compound  system  functional  remark  result
gas-phase dissociative ionization e⁻ + SnCl3(NEtMe) → SnCl3⁺ + NEtMe + 2 e⁻  -  PBE0-D3(BJ)//ωB97X-D3(BJ)  not checked against measurements  E_th (thermochemical, 0 K) 11.03 eV
CN(ads) on clean Cu(111)  coverage 1.14 per nm², intact  rev-vdW-DF2  the same calculation in r2SCAN+rVV10 missed its lab check  adsorption energy, negative when adsorption is favourable -3.77 eV
GaSb  silicon at an interstitial site  HSE06  an unsure finite-size correction; a lower state may be missing; spin-orbit coupling matters here, and is left out; a charge may not be stable; this method missed its lab check  (1+/2+) thermodynamic transition level above the valence band edge 0.59 eV; (1+/2+) thermodynamic transition level below the conduction band edge 0.29 eV; (0/1+) thermodynamic transition level above the valence band edge 0.64 eV; (0/1+) thermodynamic transition level below the conduction band edge 0.24 eV
unsupported 12-cation-layer (011) slab cleaved from ferroelectric o-Hf₀.₅Zr₀.₅O₂ (Pca21)  polar axis c, Hf and Zr in alternate planes, 1×2 cell, with 1 × (O²⁻ added on the positive face and O²⁻ taken off on the negative face) per 75 Å² cell  r2SCAN+rVV10  not checked against measurements  ⟨d_M–O⟩ for μ_2-O at the positive polar surface 2.02 angstrom; mean Bader partial charge on oxygen atoms bridging 2 cations at the face toward which the polarization points -1.29 e; ⟨d_M–O⟩ for μ_3-O at the positive polar surface 2.14 angstrom; mean Bader partial charge on oxygen atoms bridging 3 cations at the face toward which the polarization points -1.31 e
adsorbed CH₂NH on Si-terminated TaSi₂(101̄2)  -  optB88-vdW//rev-vdW-DF2  the same calculation in rev-vdW-DF2 missed its lab check; the surface itself rearranges  surface binding energy of the adsorbate, E_b (negative if bound) -2.07 eV; energy of formation from CH₄(g), NH₃(g) and H₂(g) 0.28 eV
transition state for the gas-phase ligand-exchange reaction MoO₂Br₂ + AlH₃ → MoH(O)₂Br + AlH₂Br  singlet path  ωB97X-D3(BJ)  -  d(Mo–Br) of the breaking bond 2.51 angstrom; order of the breaking molybdenum-bromine bond from Mayer analysis 1.00; d(Al–H) of the breaking bond 2.29 angstrom; order of the breaking aluminum-hydrogen bond from Mayer analysis 0.08; length of the developing molybdenum–hydrogen bond 1.69 angstrom; Mayer bond index for the forming Mo-H bond 0.82
bare monoclinic HfO2(-111)  band of the antisymmetric Hf-O stretch of O bonded to three Hf (mixed with the skeletal bend at Hf bonded to seven O; one mode per cell) at the reacting site after the step HfCl4 → HfCl3* + Cl*, 1.3 nm² cell  rev-vdW-DF2  not checked against measurements; the product may have lower forms  I_IR per cell (E ⊥ surface) 76 km/mol
the Rh vacancy on fcc Rh(100)  in a larger cell of 175 sites, ideal cut  PBEsol  the same calculation in r2SCAN missed its lab check on pure metals' adatoms  migration barrier 1.08 eV
short-circuited Ir(001)/Hf₀.₅Zr₀.₅O₂(001)/Ir(001) capacitor with the film in the ferroelectric Pca2_1 phase  8 cation planes thick, ordered alloy, fcc Ir strained to fit the film, abrupt single-domain model, polarization counted from cubic fluorite  TASK on r2SCAN+rVV10 geometries  the same calculation in HSE06 missed its lab check; the electrode is strained by up to 7.4%; an electrode reconstructed  E_C − E_F at the interface that the polarisation points away from 2.69 eV; conduction-band offset from the electrode Fermi level (P toward the interface) 3.23 eV; E_F − E_V at the interface that the polarisation points away from 2.65 eV; Φ_p (P pointing toward the interface) 2.11 eV
SiH2(NEt2)2 adsorbed on Ru(0001), with a quarter layer of O in hcp hollows (2×2)  coverage 0.57 per nm², reacted: split into SiC8H20N2 (on O and Ru) and 2 × H (on Ru), 2 Si-H bonds opened  r2SCAN+rVV10  not checked against measurements; other products may be lower  adsorption energy with surface reaction, referenced to the gas-phase molecule (exothermic negative) -3.48 eV
GaN  rhodium on the gallium site, charge +2, no free-carrier scattering, averaged over directions  r2SCAN + T-matrix and Boltzmann transport  this method missed its lab check on dopants that give free carriers; the defect's scattering is probably a little low  defect concentration giving Δκ_L/κ_L,0 = −10% at room temperature 7.6e+18 cm^-3; defect concentration giving Δκ_L/κ_L,0 = −50% at room temperature 1.3e+20 cm^-3
Ga₂O₃ with an amorphous structure  reaction Ga-O + H2O → Ga-OH + H-O of one molecule with one Ga-O bond, at one 1.89 Å bond picked for a low transition state, with the attacked Ga bonded to 5 O, and the leaving O to 3 Ga at angles of 103° and 118° to the bond  r2SCAN+rVV10  a learned potential made the glass; other bonds change too  ZPE(pre-reaction complex) − ZPE(free molecule) − ZPE(empty glass) 0.05 eV; zero-point energy correction to the reaction energy (relative to the free gas and the empty glass) 0.10 eV